Computed values

Calculations on the reaction Ir(C2H4)2(Cp)* → Ir(C2H4)2* + (Cp)* on Ir(111) precovered with 5.6 NH per nm² (slab cell with a surface area of 1.61 nm²) with rev-vdW-DF2 (remark: this method missed its lab check on clean surfaces' barriers; counts from the reactant's rearranged layer; the search may have missed a lower arrangement of the layer; a lower path, on which other bonds change too, may exist; the saddle is mainly another motion than the bond's breaking) yield a transition-state energy referenced to the vapour-phase reactant of 0.90 eV. With r²SCAN-D4//ωB97X-D3(BJ), we obtain for the reactant complex of the gas-phase ligand exchange Al(CH3)F2 + Al(CH3)3 → Al(CH3)2F + Al(CH3)2F (spin multiplicity 1) (remark: not checked against measurements) a ΔH(298 K) relative to separated reactants of -102.5 kJ/mol. With ωB97M-V/SMD//B3LYP-D4, we obtain for the reaction SiH(SiH3)2-SiH3 + HF (Si-Si cleavage, aqueous, Si cluster model) (cluster-continuum, 1 added explicit waters, etchant at 1 M, addition–elimination via an adduct) (remark: this method missed its lab check) a Gibbs free energy of the reactant complex relative to the separated reactants at 25 °C of 26.1 kJ/mol, a G(TS1) − G(separated reactants) for Si–F bond formation with H transfer at 25 °C of 153.9 kJ/mol, a Gibbs energy of the addition intermediate at 25 °C measured from the isolated reactants of 144.9 kJ/mol, a ΔG‡ measured from the separated reactants at 25 °C (TS2: Si–Si scission and H transfer) of 159.6 kJ/mol and a ΔG_PC relative to isolated reactants (T = 25 °C) of -46.8 kJ/mol. With transition-state theory on r²SCAN+rVV10, we obtain for the etch step *GaCl + HCl(g) → *GaCl-Cl + H (on 1 As), where Cl is shared with In (HCl splitting its H-Cl bond; once the site has reacted with 1 HCl) on unpassivated In0.5Ga0.5As(110) surface (A_cell = 1.46 nm²) (remark: not checked against measurements; a barrierless path may exist; the alloy is an ordered stand-in; the molecule first splits at other atoms) a log10 of the barrier-crossing rate constant in s⁻¹, from an intermediate, at 25 °C of 3.9, a log10 of the barrier-crossing rate constant in s⁻¹, from an intermediate, at 250 °C of 7.7 and a log10 of the barrier-crossing rate constant in s⁻¹, from an intermediate, at 600 °C of 9.7. With RPBE//r²SCAN+rVV10, we obtain for the reaction HI(g) → I(surface) + 1/2 H2(g) on initially bare Au(100), after adsorbing 5.9 I per nm² (1.34 nm² cell) (remark: r2SCAN+rVV10 missed its lab check) a ΔE_r averaged over coverage from 0 to this value of -0.52 eV. Calculations on a defect pair of a Ga-on-Al substitution and an Al vacancy defect (Ga_Al–Vac_Al) in 2H-AlN (net magnetization 3 μB (q = 0), 2 μB (q = -1)) with HSE06 yield a mass-weighted atomic displacement between the relaxed 0 and -1 charge states of 1.12 amu^½ Å and a ΔR_max between charge states 0 and -1 of 0.08 Å. Calculations on a defect pair of a Mg-on-Hf substitution and a Sr-on-Hf substitution (Mg_Hf–Sr_Hf) in HfZrO4 (Pc) (polar orthorhombic phase, Hf and Zr in alternate (001) planes, charge -1, spin 1/2, about C1 symmetry, nucleus: Hf with 7 O at 2.05 to 2.27 Å, 4.56 Å from the atom with the most spin) with r²SCAN on HSE06 geometries (remark: this charge is never the stable one; the isotropic part lacks core polarization) yield an isotropic component of the ¹⁷⁷Hf hyperfine tensor of 1.08 MHz and a dipolar ¹⁷⁷Hf hyperfine coupling constant T (A∥ = a_iso + 2T) of 0.32 MHz. Calculations on atomic iodine adsorbed on the Si-terminated (10-12) surface of TaSi2 with 3.9 preadsorbed N(CH3)2 per nm² (slab cell with a surface area of 1.53 nm²) with optB88-vdW//rev-vdW-DF2 (remark: the same calculation in rev-vdW-DF2 missed its lab check on clean surfaces; the surface itself rearranges) yield an adsorption energy relative to that on the clean surface (positive = destabilized) of 0.31 eV. With HSE06 on r²SCAN geometries, we obtain for an O atom (bonded to 2 Ga and 1 Zn; 3.09 Å from the defect) at an O vacancy (charge 0; the missing O was bonded to 2 In, 1 Ga and 1 Zn; nearest metals Zn at 1.6 Å, Ga at 1.7 Å, In at 2.4 Å, In at 2.6 Å and In at 3.5 Å) in non-crystalline In–Ga–Zn oxide with [In]:[Ga]:[Zn] = 2:3:1 (remark: such values missed their lab check; a learned potential made the glass) a ¹⁷O QCC (C_Q) of 4.91 MHz. Calculations on cleavage through a sheet of Cr on Rh sites in the (111) plane of Rh (Fm-3m) (1 Cr per 4 primitive in-plane unit cells (planar density 4.0 × 10¹⁴ cm⁻²), electrically neutral cell, fracture plane between layers initially 2.19 Å apart) with r2SCAN (remark: this method missed its lab check; r2SCAN probably overstates the clean faces' magnetism) yield an E_seg per Cr atom (bulk → relaxed cleavage surface, negative values weaken cohesion) of 0.08 eV and a relative shift of the relaxed separation work from the pure-crystal value of 1.1 %. Calculations on diffusion of the interstitial Cu along the (10-12) twin boundary in WC-type TaN with RPBE (remark: not checked against measurements; a path might leave an antisite behind) yield a lowest activation energy for migration along the boundary minus that in the bulk of -3.39 eV and a migration barrier in the easiest direction minus the bulk's, plus the segregation energy of -8.28 eV. With DD-PBE0 on HSE06 geometries, we obtain for a defect pair of a Na-on-Sr substitution and a Na-on-Sr substitution (Na_Sr–Na_Sr) in tetragonal SrTiO3 (I4/mcm) (charge -1, spin 1/2, about C1 symmetry, nucleus: Na with 8 O at 2.54 to 2.85 Å, part of the defect, 2.83 Å from the atom with the most spin) (remark: this charge is never the stable one; some of the distortion may be the host's own; the isotropic part lacks core polarization) an isotropic part of the sodium-23 hyperfine tensor of -2.26 MHz and a ²³Na axial hyperfine parameter b (with A∥ = a + 2b) of 0.72 MHz.